First-principles data

Compound  Symmetry  System  Functional  Remark  Energy of substitution [eV]
rhombohedral ordered Na<sub>0.5</sub>Li<sub>0.5</sub>NbO<sub>3</sub>  R3  H<sub>O</sub> center (4-fold site), 1 of 24 replaced  DFT (PBE)  doubtful: it includes the strain energy of another functional's geometry  4.49